Calculated properties

1. Cs3PdH5 (P4/mbm), hole carriers: r2SCAN with spin–orbit coupling thermopower S with 1e+18 carriers/cm³ at 600 K 554 μV/K, thermopower S with 1e+19 carriers/cm³ at 600 K 358 μV/K, thermopower S with 1e+20 carriers/cm³ at 600 K 173 μV/K, thermopower S with 1e+21 carriers/cm³ at 600 K 54 μV/K
2. ZnIn2TiO6 (R3): DFT-r2SCAN wavenumber of the most intense Raman band 95 cm^-1, area % of the strongest Raman peak 20, scattering efficiency of the strongest Raman line 260 ×10⁻⁹ per cm per sr, Raman efficiency (total) 1300 ×10⁻⁹ per cm per sr, Tr(ε_∞)/3 4.83
3. Ho(SeO3)Cl (Pnma): DFT-r2SCAN phonon free energy at 50 K 56 meV per atom, phonon free energy at 100 K 53 meV per atom, phonon free energy at 200 K 38 meV per atom, phonon free energy at 298 K 15 meV per atom, phonon free energy at 600 K -95 meV per atom, phonon free energy at 1000 K -296 meV per atom
4. ScIn2F6 (P-1): DFT-r2SCAN (remark: has imaginary modes; without LO-TO splitting) highest Γ-point phonon frequency 575 cm^-1